DFT results

## tetragonal Fe₅Al₆ in I4/mmm
DFT (r2SCAN) results
shear modulus of elasticity: 99 GPa
elastic modulus (E): 234 GPa

## tetragonal K₃AsO₄ in I4̄2m
DFT (r2SCAN) results
calculated band gap E_g: 4.05 eV

## tetragonal PbZrO₄ in I4₁/a
HSEsol results
calculated band gap E_g: 3.25 eV

## C2ONSF in Pca21, (201) surface
r2SCAN+D4 results
E_surf: 0.12 J/m²

## cubic Hf₆Co₁₆Si₇ in Fm3̄m
DFT (r2SCAN) results
shear modulus of elasticity: 128 GPa
elastic modulus (E): 319 GPa

## Hf3Fe2Si3 in Cmcm
DFT (PBEsol) results
volume: 14.9 Å3/atom

## monoclinic RaPd₃P₂ in C2/m
DFT (r2SCAN) results
formation energy per atom: -0.69 eV per atom

## hexagonal V₅Ge₃B in P6₃/mcm
DFT (r2SCAN) results
formation energy per atom: -0.50 eV per atom

## MgIn2SnN4 in I-42m
G0W0@HSE06 results
minimum direct energy gap E_g from HSE06-based G₀W₀: 1.66 eV
E_g^dir − E_g (HSE06+G0W0): 0.00 eV

## tetragonal Ag₂BeSiSe₄ in I4̄
DFT (r2SCAN) results
total magnetic moment per atom: 0.00 Bohr magnetons per atom

## tetragonal ordered ZnTe₀.₂Se₀.₈ in I4̄
r2SCAN+rVV10 results
shear modulus of elasticity: 29 GPa
elastic modulus (E): 75 GPa

## Li5Cu2Fe5O12 in C2
r2SCAN+U results
remark: not an altermagnet
current spin polarization P (maximized over direction): 0.00 %
maximum altermagnetic splitting ΔE_max: 0.00 eV
mean altermagnetic spin-splitting energy ⟨ΔE⟩: 0.000 eV

## Bi2Mg4O9 in P-3c1
DFT (r2SCAN) results
total magnetic moment per atom: 0.00 Bohr magnetons per atom

## monoclinic Ca₂PdGa₃ in Cm
r2SCAN, harmonic results
min. optical phonon freq. at Γ (DFT-r2SCAN, neg. if imag.): 97 1/cm
maximum Γ-point phonon frequency ω_max (r²SCAN, no non-analytic term correction): 210 1/cm
lowest phonon frequency at cell-doubling wave vectors from r2SCAN (negative values denote imaginary modes): 62 1/cm
frequency of the most unstable phonon mode from r2SCAN (negative, or 0 if all modes are stable): 0 1/cm
highest phonon frequency calculated with r2SCAN: 227 1/cm
r2SCAN phonon frequency averaged over all modes: 141 1/cm

## monoclinic BiInTe in P2₁/m
r2SCAN+rVV10 results
shear modulus of elasticity: 15 GPa
elastic modulus (E): 38 GPa

## tetragonal ZrTi₂Al₅(001) surface in I4/mmm
DFT (r2SCAN) results
E_surf: 1.86 J/m²